r2SCAN meta-GGA run on BaS5Sn2 (space group No. 56) finished: bulk modulus B = 35 GPa